First-principles data

According to DFT (r2SCAN), an In atom (neighbours O at 2.13, 2.14, 2.14, 2.23 and 2.29 Å; H at 1.90 Å; nearest metal Zn at 2.99 Å; 1.9 Å from the defect) at interstitial H (charge -1; as H on metal; nearest metals In at 1.9 Å, In at 1.9 Å, Ga at 3.2 Å, Ga at 3.2 Å and Zn at 3.3 Å) in low-density a-InGaZnO4 model with ρ = 4.75 g·cm⁻³ (remark: such values missed their lab check, which had only other elements; a learned potential made the glass; usually not the lowest form at this charge; includes a lasting rearrangement of the glass; the sign means little, as η is near 1) has a ¹¹⁵In NMR quadrupolar coupling parameter C_Q of 75 MHz and a quadrupolar asymmetry of 0.89.